With transition-state theory on ωB97M-V//r²SCAN+rVV10, we obtain for the reaction OH* + BuSH → SBu* + H2O (BuSH = butanethiol) on hydroxylated wurtzite ZnO(0001), with 5.6 bridging OH per nm² (1.08 nm² cell, gas at 10 Pa) (remark: r2SCAN+rVV10 missed its lab check on sticking probabilities; an upper limit; includes a rearrangement of the surface; no saddle was found; the polar slab has an unscreened field; with estimated vibrations) a lg(r_net / s⁻¹) per site, competing pathways excluded, T = 150 °C of 4.4, a lg(r_net / s⁻¹) per site, competing pathways excluded, T = 250 °C of 4.4, a lg(r_net / s⁻¹) per site, competing pathways excluded, T = 350 °C of 4.3 and a lg(r_net / s⁻¹) per site, competing pathways excluded, T = 450 °C of 4.3. With transition-state theory on rev-vdW-DF2//r²SCAN+rVV10, we obtain for the reaction Ta(NtBu)(NMe2)3 → Ta(NtBu)(NMe2)2* + NMe2* (Ta(NtBu)(NMe2)3 = (tert-butylimido)tris(dimethylamido)tantalum) at a full inhibitor layer of (dimethylamino)trimethylsilane (bound by SiMe3(NMe2) → SiC5H14N* + ½ H2; 1.9 per nm²), less one molecule per cell, on clean Ru(0001) (1.57 nm² cell, gas at 10 Pa) (remark: not checked against measurements; an unconfirmed saddle; the product can fall back, so it assumes a further step that takes 1 s; with estimated vibrations) a lg(r_net / s⁻¹) per site, competing pathways excluded, T = 150 °C of -1.4, a lg(r_net / s⁻¹) per site, competing pathways excluded, T = 250 °C of -2.8 and a lg(r_net / s⁻¹) per site, competing pathways excluded, T = 350 °C of -5.4. With transition-state theory on r²SCAN+rVV10, we obtain for the reaction Si-H* + Ru(dmpd)2 → Si-Ru(dmpd)* + Hdmpd (with further changes of bonds; Ru(dmpd)2 = bis(2,4-dimethylpentadienyl)ruthenium) on Si(100)-(2×1), with one H on each dimer atom (1.18 nm² cell, gas at 10 Pa) (remark: this method missed its lab check on sticking probabilities; a lower path may exist; crowded by its periodic images; other bonds change too; the saddle may be that of another motion; with estimated vibrations) a lg(r_net / s⁻¹) per site, competing pathways excluded, T = 150 °C of -14.0, a lg(r_net / s⁻¹) per site, competing pathways excluded, T = 250 °C of -12.1, a lg(r_net / s⁻¹) per site, competing pathways excluded, T = 350 °C of -10.7 and a lg(r_net / s⁻¹) per site, competing pathways excluded, T = 450 °C of -9.7. Calculations on the reaction C4H9S* → C4H8 + SH* at a full inhibitor layer of butanethiol (bound by BuSH → C4H9S* + H*; 0.7 per nm²) on dried non-crystalline SiO2 featuring exposed, strained Si sites and free OH groups at an areal density of 1.4 nm⁻² (1.45 nm² cell) with transition-state theory on rev-vdW-DF2//r²SCAN+rVV10 (remark: r2SCAN+rVV10 missed its lab check on layers' densities and losses; one patch of a glass that a learned potential made; the slab has a lower form) yield a lg(r_net / s⁻¹) per site, competing pathways excluded, T = 150 °C of -11.7, a lg(r_net / s⁻¹) per site, competing pathways excluded, T = 250 °C of -6.7, a lg(r_net / s⁻¹) per site, competing pathways excluded, T = 350 °C of -3.3 and a lg(r_net / s⁻¹) per site, competing pathways excluded, T = 450 °C of -0.8. With transition-state theory on rev-vdW-DF2//r²SCAN+rVV10, we obtain for the reaction [C2H3O2]* + Ru(tmm)(CO)3 → [C2H3O2]Ru(tmm)(CO)2* + CO (Ru(tmm)(CO)3 = tricarbonyl(trimethylenemethane)ruthenium) at a full inhibitor layer of acetic acid (bound by AcOH + OH* → C2H3O2* + H2O; 5.4 per nm²) on amorphous Al2O3 film surface with an areal OH density of 7.2/nm² (1.11 nm² cell, gas at 10 Pa) (remark: not checked against measurements; an unconfirmed saddle; one patch of a glass that a learned potential made; the reference layer relaxed to a lower form; the slab has a lower form; with estimated vibrations) a lg(r_net / s⁻¹) per site, competing pathways excluded, T = 150 °C of -17.6, a lg(r_net / s⁻¹) per site, competing pathways excluded, T = 250 °C of -14.6 and a lg(r_net / s⁻¹) per site, competing pathways excluded, T = 350 °C of -12.5. Calculations on the reaction MoCl4* + H2 → MoHCl3* + HCl on amorphous Si3N4 at coverages of 4.3 NH2/nm² and 4.3 NH/nm² after conversion of one N-H* site to N-MoCl4* by MoCl5 with release of HCl (1.16 nm² cell, gas at 10 Pa) with transition-state theory on r²SCAN+rVV10 (remark: not checked against measurements; its edge-sharing tetrahedra may be unusually reactive; one patch of a glass that a learned potential made; the adsorbed by-product has given its proton to another atom; the precursor's own reaction is doubtful; the slab has a lower form) yield a lg(r_net / s⁻¹) per site, competing pathways excluded, T = 150 °C of -9.7, a lg(r_net / s⁻¹) per site, competing pathways excluded, T = 250 °C of -7.5, a lg(r_net / s⁻¹) per site, competing pathways excluded, T = 350 °C of -6.0 and a lg(r_net / s⁻¹) per site, competing pathways excluded, T = 450 °C of -4.9. With transition-state theory on HSE06-D3(BJ)//r²SCAN+rVV10, we obtain for the reaction Hf(MeCp)2Me2 → Hf(MeCp)2Me* + Me* (Hf(MeCp)2Me2 = dimethylbis(methylcyclopentadienyl)hafnium) on hydroxylated monoclinic ZrO2(-111), with 4.5 bridging OH per nm² (1.33 nm² cell, gas at 10 Pa) (remark: r2SCAN+rVV10 missed its lab check on sticking probabilities; the product can fall back, so it assumes a further step that takes 1 s; with estimated vibrations) a lg(r_net / s⁻¹) per site, competing pathways excluded, T = 150 °C of 3.2, a lg(r_net / s⁻¹) per site, competing pathways excluded, T = 250 °C of 0.7, a lg(r_net / s⁻¹) per site, competing pathways excluded, T = 350 °C of -1.8 and a lg(r_net / s⁻¹) per site, competing pathways excluded, T = 450 °C of -3.6. With transition-state theory on optB88-vdW//r²SCAN+rVV10, we obtain for the reaction HfCl4 → HfCl3* + Cl* at a full inhibitor layer of diethyl disulfide (bound by Et2S2 → 2 C2H5S*; 2.7 per nm²) on clean W(110) (1.48 nm² cell, gas at 10 Pa) (remark: not checked against measurements; from a constrained structure, not a true saddle; the inhibitors move aside, over an unknown barrier; the product can fall back, so it assumes a further step that takes 1 s; the top may be a constrained point on the way into the layer; with estimated vibrations) a lg(r_net / s⁻¹) per site, competing pathways excluded, T = 150 °C of -9.6, a lg(r_net / s⁻¹) per site, competing pathways excluded, T = 250 °C of -10.4 and a lg(r_net / s⁻¹) per site, competing pathways excluded, T = 350 °C of -11.0.